First-principles data

vdW-DF2 run on monoclinic CrCo₅ (010) surface in Cm, 6.2 Å slab (remark: doubtful: the cells may be in different spin or electronic states, so their differences needn't come from the stated change) finished: total magnetic moment per atom = 1.06 μ_B/atom